Simulation summary

DD-PBE0 on HSE06 geometries gives a Ge–vacancy defect pair (Ge$_{\mathrm{Al}}$–V$_{\mathrm{Al}}$) in wurtzite AlN in P6$_{3}$mc (charge 0, spin 1, about C1 symmetry, nucleus: Al with 4 N at 1.87 to 1.90 Å, 3.17 Å from the atom with the most spin) an e²qQ/h of ²⁷Al of 3.92 MHz and a net unpaired spin inside the atomic Voronoi polyhedron of 0.001 electrons.
r2SCAN meta-GGA predicts that an O vacancy with added 2 F near the interface of SiO2 on Si(001) (model 2) (0.8 Å into the Si from interface 1) (remark: one site in one model; not checked against measurements) has a binding energy (positive if bound) relative to 2 separate atoms of interstitial F 7.2 Å into the Si (Fermi level at the VBM of Si) of 3.12 eV, a binding energy (positive if bound) relative to 2 separate atoms of interstitial F 7.2 Å into the Si (Fermi level at mid-gap of Si) of 3.88 eV and a binding energy (positive if bound) relative to 2 separate atoms of interstitial F 7.2 Å into the Si (Fermi level at the CBM of Si) of 3.66 eV.
rev-vdW-DF2 predicts that HCN adsorbed on Si-terminated Mo3Si(110) precovered with 17.7 Si per nm² (1.35 nm² cell) (remark: the search may have missed a lower arrangement of the layer) has a shortest C-Si distance (adsorbate C, surface Si) of 1.93 Å, a shortest N-Si distance (adsorbate N, surface Si) of 1.77 Å, a carbon–hydrogen bond length in the adsorbate of 1.10 Å and a carbon–nitrogen bond length in the adsorbate of 1.50 Å.
transition-state theory on r2SCAN+rVV10 predicts that the reaction NH3 → NH2* + H* (dissociative adsorption) on bare Ag(111) (1.15 nm² cell) (remark: this method missed its lab check on barriers) has a log10 of the rate in s⁻¹ per unoccupied site for gas-phase reactant at 1 Torr crossing the barrier at 100 °C of -16.6, a log10 of the rate in s⁻¹ per unoccupied site for gas-phase reactant at 1 Torr crossing the barrier at 200 °C of -12.5, a log10 of the rate in s⁻¹ per unoccupied site for gas-phase reactant at 1 Torr crossing the barrier at 300 °C of -9.7, a log10 of the rate in s⁻¹ per unoccupied site for gas-phase reactant at 1 Torr crossing the barrier at 400 °C of -7.8, a base-10 logarithm of the rate constant (s⁻¹) at 100 °C, with the adsorbed state as the initial state of -14.3 and a base-10 logarithm of the rate constant (s⁻¹) at 200 °C, with the adsorbed state as the initial state of -8.8.
r2SCAN meta-GGA gives Si substituting for Pd in amorphous Pd$_{80}$Si$_{20}$ (mean over sites) (remark: not checked against measurements; a learned potential made the glass; only 2 sites gave a value; sites were chosen for an easy hop of the host's atom) a hopping barrier to a neighbouring vacant Pd site of 0.48 eV.
r2SCAN meta-GGA gives In on W's site in amorphous Ru46W28N26 (mean over sites) (remark: a learned potential made the glass) a q$_{Bader}$(In) of 0.89 e, a V$_{B}$(In) of 14.5 Å³, an on-site magnetic moment of In of 0 μ_B and a nearest-neighbour distance from In of 2.24 Å.
rev-vdW-DF2 predicts that the band of the Hf-O stretch of OH bonded to Hf and Zn (one mode per cell) at the reacting site after the step Hf-O-H* + ZnEt2 → Hf-O-ZnEt* + C2H6 (earlier: HfCl4 binds at O-H and loses Cl as HCl, then H2O replaces the grafted group's Cl with OH, releasing HCl (three times)) on α-cristobalite SiO$_{2}$(101) slab bearing 4.9 single silanols (≡Si-OH) per square nanometer of surface (1.6 nm² cell) (remark: the product may have lower forms) has an average length of the bonds undergoing the stretching vibration of 1.988 Å.
r2SCAN meta-GGA predicts that an In atom (bonded to 5 O; 3.56 Å from the defect) at interstitial H (charge -1; as H on metal; nearest metals Zn at 1.7 Å, In at 1.9 Å, Zn at 2.9 Å, Zn at 3.3 Å and Zn at 3.4 Å) in amorphous indium-zinc oxide (1:1 In:Zn) (remark: such values missed their lab check, which had only other elements; a learned potential made the glass; usually not the lowest form at this charge; includes a lasting rearrangement of the glass) has a nuclear quadrupole interaction constant C_Q(¹¹⁵In) of -169 MHz and an EFG asymmetry parameter η of 0.58.
HSE06 hybrid DFT predicts that interstitial Ta in α-Al2O3 in R-3c (charge -1, spin 1, about C1 symmetry, nucleus: O with 4 Al at 1.78 to 1.90 Å, part of the defect, 2.94 Å from the atom with the most spin) (remark: this charge is never the stable one; the ground state is unsure) has a Fermi contact hyperfine coupling a$_{iso}$ of ¹⁷O of -11.2 MHz, a uniaxial hyperfine constant b of the oxygen-17 nucleus (A∥ = a + 2b) of -2.76 MHz, an oxygen-17 quadrupole coupling constant (QCC) of -2.07 MHz, an EFG asymmetry parameter η of 0.85, a net unpaired spin inside the atomic Voronoi polyhedron of 0.048 electrons and an integrated s spin density inside the atomic PAW sphere of 0.003 electrons.
r2SCAN+rVV10 gives (Ca, Nb)-codoped t-ZrO$_{2}$ (P42/nmc) with dopants on 6.25% and 12.5% of cation sites, respectively (stress-free, one quasi-random Zr26Nb4Ca2O64 cell) (remark: this method missed its lab check; the cell is held, and may deform if free; linear only in small fields; functionals disagree widely) a mean static dielectric constant at fixed strain of 64.7, an ε$_{min}$^S (static, smallest principal value) of 19.5, an intermediate principal value of the clamped static dielectric tensor of 76.5 and a maximum principal static dielectric constant, strain-clamped of 98.1.
RPBE//r2SCAN+rVV10 gives the removal of one surface atom as GaH2(g) on H adsorbed on clean GaAs(110), coverage 13.3 nm⁻² (1.35 nm² cell) (remark: not checked against measurements; a rebuilt layer, which a real surface needn't reach; an upper bound) a ΔE$_{rem}$ (minimum over sites found, any ligands supplied by the surface) of 2.81 eV.
r2SCAN with semicore states predicts that a Ga atom (bonded to 4 O at 1.84 to 1.89 Å) in amorphous 1:4:1 indium-gallium-zinc oxide (defect-free, quenched sample 8) (remark: such values missed their lab check; a learned potential made the glass) has a ⁷¹Ga quadrupolar coupling constant C_Q of -19.1 MHz.
r2SCAN meta-GGA gives the F-43m InAs host with tin incorporated at 3.12% of the arsenic lattice positions (5.6×10²⁰ cm⁻³) (periodic array of neutral dopants, at the undoped r2SCAN+rVV10 lattice, no spin-orbit coupling) (remark: not checked against measurements) a hole Fermi energy (E$_{v}$ − E$_{F}$) with the acceptors replaced by host atoms and their holes compensated by jellium of 0.181 eV.
r2SCAN meta-GGA gives wurtzite-structure AlN containing 8.33 at.% magnesium and 8.33 at.% titanium relative to total cations ((0001) film at -1% biaxial strain, one quasi-random Al40Mg4Ti4N48 cell, uniform polarization reversal through the layered hexagonal structure) (remark: the same calculation in r2SCAN+rVV10 missed its lab check; real films switch at far lower fields) an E$_{c}$ (intrinsic, max. path slope, forward) of 35.2 MV/cm and a theoretical intrinsic coercivity from the steepest slope of the polarization-reversal path, backward of 33.9 MV/cm.
ωB97M-V/C-PCM//B3LYP-D4 gives the aqueous cleavage of the Si-Si bond of SiH2F-SiH3 (a cluster model of silicon) by F⁻ with NH4⁺ (3 further explicit waters, etchant at 1 mol/L, its parts already together, associative path) (remark: this method missed its lab check; no saddle was found, so a constrained structure stands in for it) a Gibbs free energy of the first transition state (Si-F bond formation) relative to the separated reactants at 25 °C of 36.2 kJ mol⁻¹.
optB86b-vdW on r2SCAN geometries gives magnesium impurity atoms dissolved in hexagonal TiB$_{2}$ in P6/mmm (rich limits set by the pure elements or spontaneous vacancies, ignoring other compounds) (remark: not checked against measurements; may not be converged with the cell's size; this route is in doubt) a Q$_{int}$ (equilibrium, Ti-rich, from the most stable site) of 8.98 eV and a Q$_{int}$ (equilibrium, B-rich, from the most stable site) of 12.27 eV.
r2SCAN+rVV10 predicts that the reaction Si-O + H2 → Si-H + H-O of one molecule with one Si-O bond in non-crystalline SiOₓ of composition x = 1.5 (Si$_{44}$O$_{66}$ cell) (at one 1.66 Å bond picked for a low transition state, with the attacked Si bonded to 2 O and 2 Si, and the leaving O to 2 Si at an angle of 147° to the bond) (remark: the glass is a bond-switching model) has a ΔE$_{ZPE}$ (free gas + empty glass → pre-reactive complex) of 0.05 eV, a zero-point energy correction to the transition-state energy relative to the free gas and the empty glass of 0.09 eV and a zero-point vibrational energy correction to the reaction energy (isolated molecule and bare glass as reactants) of 0.22 eV.
rev-vdW-DF2 gives the band of the O-H stretch of OH bonded to Hf (one mode per cell) at the reacting site before the step O-H* + MoO2Cl2 → O-MoO2Cl* + HCl on amorphous HfO2 with 6.7 OH per nm² (1.2 nm² cell) (remark: one small patch, and a learned potential made the glass) an average length of the bonds undergoing the stretching vibration of 0.969 Å.
DFT (PBEsol) predicts that the band of the Si-O stretch of OH bonded to Si (mixed with the bend of OH bonded to Si; motion of the slab's own bonds; the lower in wavenumber of 2 such; 3 modes per cell) at the reacting site before the step O-H* + MoO2Cl2 → O-MoO2Cl* + HCl on Si0.5Ge0.5(100), with OH on each dimer's Si and H on its Ge, on alternate sides of the row (1.2 nm² cell) (remark: not checked against measurements; one random arrangement of the alloy) has an IR intensity per cell with the field normal to the surface of 220 km/mol.
r2SCAN on HSE06 geometries gives N on O's site next to interstitial H in hexagonal La2O3 in P-3m1 (charge -1, spin 1/2, on the O site with 6 La at a mean 2.73 Å, about C3v symmetry, nucleus: La with 6 O at 2.36 to 2.78 Å, 1 H at 2.38 Å and 1 N at 2.83 Å, 2.38 Å from the atom with the most spin, mean of 3 alike) (remark: this charge is never the stable one) a net unpaired spin inside the atomic Voronoi polyhedron of 0.063 electrons.
rev-vdW-DF2//r2SCAN+rVV10 gives the reaction OH* + MeOH → OMe* + H2O (surface group's replacement) on hydroxylated bixbyite In$_{2}$O$_{3}$(111) with 3.4×10¹⁴ cm⁻² bridging OH groups (1.78 nm² cell) (remark: not checked against measurements) an E$_{ads}$ of the unreacted molecule (negative = bound) of -1.04 eV, a reaction energy ΔE, separated reactants → separated products of -0.02 eV, a reaction energy excluding product desorption (separated reactants to adsorbed products) of -0.78 eV and a desorption energy of the gas-phase product of 0.76 eV.
r2SCAN molecular dynamics gives the recoil ejection of Cu from the surface of initially clean Cu(111) surface with Cl at a coverage of 9.1 × 10¹⁴ cm⁻² (kick along the outward normal to the Cu atom, which has 9 Cu-Cu and 3 Cu-Cl bonds to the surface and lies 1.60 Å below the highest atom, 0.66 nm² cell at 0 K, one trajectory after a recoil of 7.485 eV) a net potential-energy increase ΔE$_{p}$ after 87.12 fs of 3.42 eV, a net potential-energy increase ΔE$_{p}$ after 105.53 fs of 4.31 eV, a net potential-energy increase ΔE$_{p}$ after 123.95 fs of 5.04 eV, a net potential-energy increase ΔE$_{p}$ after 150.29 fs of 5.56 eV and a net potential-energy increase ΔE$_{p}$ after 181.55 fs of 6.05 eV.
transition-state theory on RPBE//r2SCAN+rVV10 predicts that the reaction N-Ta(NMe2)4* + N → N-Ta(NMe2)3(NMeCH2)* + NH (hydrogen abstraction by a radical; following N-H* + Ta(NMe2)5 → N-Ta(NMe2)4* + HNMe2; the grafted Ta is bonded to one N of the surface) on θ-TaN(0001), with a full layer of NH in the places of the next N (0.89 nm² cell) (remark: not checked against measurements; its electronic state is in doubt) has a log10 of the rate in s⁻¹ per unoccupied site for gas-phase reactant at 1 Torr crossing the barrier at 100 °C of 2.2, a log10 of the rate in s⁻¹ per unoccupied site for gas-phase reactant at 1 Torr crossing the barrier at 200 °C of 2.8, a log10 of the rate in s⁻¹ per unoccupied site for gas-phase reactant at 1 Torr crossing the barrier at 300 °C of 3.2 and a log10 of the rate in s⁻¹ per unoccupied site for gas-phase reactant at 1 Torr crossing the barrier at 400 °C of 3.4.
HSE06 hybrid DFT predicts that Os replacing Ti in tetragonal SrTiO$_{3}$ (net spin 1 μB at charge -1 and 0 μB at charge -2) (remark: depends on the cell's size; may include a distortion of the host itself) has a (-2/-1) defect level above the top of the valence band of 3.04 eV and a (-2/-1) defect level below the bottom of the conduction band of 0.31 eV.
LAK on r2SCAN geometries gives a Zn atom (bonded to 4 O; 2.91 Å from the defect) at interstitial H (charge -1; as a hydroxyl; nearest metals Ga at 2.3 Å, Ga at 2.4 Å, In at 2.8 Å, In at 2.8 Å and Zn at 2.9 Å) in amorphous 1:1:2 indium-gallium-zinc oxide (remark: such values missed their lab check; a learned potential made the glass; it may ionize in a larger cell; metals trap two of the electrons, and in HSE06 such forms are almost never as stable as charge +1; includes a lasting rearrangement of the glass) a ⁶⁷Zn C_Q of -22.8 MHz.
r2SCAN with a full core hole predicts that an O atom (neighbours Zn at 1.89 Å (which has 4 O), In at 2.07 Å (5 O), In at 2.14 Å (5 O), In at 2.34 Å (4 O); 2.79 Å from the defect) at an O vacancy (charge 0; the missing O was bonded to 3 In; nearest metals In at 1.5 Å, In at 1.9 Å, In at 2.7 Å, In at 2.8 Å and Zn at 2.9 Å) in amorphous indium-zinc oxide (5:1 In:Zn) (1 eV broadening, energy scale calibrated to ZnO's measured peak) (remark: such values missed their lab check; a learned potential made the glass) has an onset energy of the oxygen K-edge NEXAFS spectrum at the 0.25 Mb level of 531.43 eV, a centre of gravity of the oxygen K-edge X-ray absorption spectrum over 528–548 eV of 538.60 eV, an O K-edge XANES peak energy (peak 1 of 2) of 535.0 eV and an O K-edge absorption peak energy (2nd of 2 peaks) of 538.2 eV.
r2SCAN+rVV10 gives the ligand transfer F* + AlCl(CH3)2 → Cl* + AlF(CH3)2, which hands Cl to a top Zr atom (originally bonded to 6 F) on β-ZrF$_{4}$($\bar{1}$11) slab (1.80 nm² cell) a new chlorine–zirconium bond length in the product of 2.33 Å.
detailed balance with unit sticking on r2SCAN+rVV10//rev-vdW-DF2 predicts that ZrCl$_{3}$ on Al-terminated ZrAl$_{3}$(110) with the ZrAl₃-type (D0₂₃) structure (remark: the same calculation in rev-vdW-DF2 missed its lab check on binding energies) has a common logarithm of the desorption rate coefficient k$_{des}$ in s⁻¹ at 200 °C of -12.7, a common logarithm of the desorption rate coefficient k$_{des}$ in s⁻¹ at 300 °C of -7.5 and a common logarithm of the desorption rate coefficient k$_{des}$ in s⁻¹ at 400 °C of -3.8.
r2SCAN+rVV10 gives B3-type GaN with cation-site occupancies of 8.33% Sr and 8.33% Si (stress-free, one quasi-random Ga40Sr4Si4N48 cell) a volume per cation site of 23.44 Å³.
transition-state theory on r2SCAN+rVV10 gives the etch step (*C)3CH + CH3(g) → (*C)3C• + CH4(g) (CH3• taking H) on H-terminated diamond(111), one H per top-layer C atom (0.88 nm² cell) (remark: this method missed its lab check on barriers; semilocal DFT tends to lower or remove radicals' barriers) a log10 of the forward rate per vacant site (s⁻¹) from the gas at a reactant partial pressure of 1 Torr and 25 °C of 0.5, a log10 of the forward rate per vacant site (s⁻¹) from the gas at a reactant partial pressure of 1 Torr and 250 °C of 1.9, a log10 of the forward rate per vacant site (s⁻¹) from the gas at a reactant partial pressure of 1 Torr and 600 °C of 2.9 and a log10 of the forward rate constant (s⁻¹) at 25 °C, starting from the adsorbed reactant of 7.3.
HSE06 on r2SCAN+rVV10 geometries gives non-polar orthorhombic (Pbcn) HfO2 with Mg on 3.12% of the cation sites and Nb on 6.25% of the cation sites (stress-free, one quasi-random Hf29Nb2MgO64 cell) (remark: not checked against measurements) a calculated bandgap energy (counting any defect levels) of 5.08 eV.
LAK on r2SCAN geometries predicts that an O atom (bonded to 2 Ga and 1 Zn; to 1 In, 2 Ga and 1 Zn without the defect; 2.53 Å from the defect) at an O vacancy (charge +2; the missing O was bonded to 1 Ga and 2 Zn; nearest metals Zn at 2.1 Å, Ga at 2.1 Å, Zn at 2.9 Å, In at 2.9 Å and Ga at 3.1 Å) in amorphous InGaZnO$_{4}$ cooled from the melt at 3 K/ps (remark: such values missed their lab check; a learned potential made the glass; includes a lasting rearrangement of the glass) has a ¹⁷O quadrupolar coupling constant C_Q of 6.31 MHz.